Calculations on monoclinic HfSn3Se2S6 [C2/m, monoclinic] with r²SCAN+D3(BJ) (remark: doubtful) yield a hole effective mass m_h* harmonically averaged over directions of 0.561 m_0.

With DFT-PBE, we obtain for orthorhombic TiTaC [Imma, orthorhombic] a computed band-gap energy of 0.00 eV.

Calculations on a sheet of SiS2 [P42/nmc] (3 layers) with RPBE+D3 yield an effective mass of electrons of 0.28 m_0.

Calculations on neutral antisite tellurium on the indium sublattice (TeIn) in a sheet of GeIn2Te4 (28-atom supercell) with DFT-r2SCAN (remark: doubtful: the cell's symmetry or starting geometry may have kept it from a lower structure) yield a mean outward relaxation of the nearest neighbours around the defect of 0.042 Å and a maximum atomic displacement in the host lattice of 0.086 Å.

Calculations on the (100) facet of ε-AuSn2 (slab thickness = 6.9 Å) with DFT-r2SCAN yield an E_surf of 0.63 J m-2.

With SevenNet-0 (machine-learned potential), we obtain for cubic Na2LiAlF6 [Fm-3m, cubic] a Voigt–Reuss–Hill shear modulus of 30.70 GPa, a VRH Young's modulus of 77.48 GPa, a second-order elastic constant C11 of 88.76 GPa, a second-order elastic constant C12 of 36.90 GPa, a second-order elastic constant C44 of 34.37 GPa and a Poisson's ratio (Hill) of 0.262.

With PBE+D3(BJ), we obtain for In4Se3S [Cm] an effective mass of electrons of 0.08 m_0.

Calculations on the (10-10) surface of TaCu [R-3m] (4.0 Å film) with DFT-PBEsol yield a mean distance to the closest neighbouring atom of 2.551 Å, a vertical distance between the film's topmost and bottommost nuclei of 2.760 Å and a minimum interatomic distance of 2.493 Å.

With DFT-PBE, we obtain for rutile-type WO2 a DOS within ~0.2 eV of E_F of 0.263 states/eV per atom.

With DFT-r2SCAN, we obtain for a 2D sheet of rhombohedral NaBiAsBr [R3m, rhombohedral] (1-layer) (remark: doubtful) an ionization potential (IP) of 4.15 eV.

With PBE+D4, we obtain for tetragonal Ba2CaNBi [P4/mmm, tetragonal] a K_0 of 41 GPa.

Calculations on Cu2ZnSnSTeSe2 [P1] with DFT-PBEsol yield a volume per atom of 23.0 Å3/atom.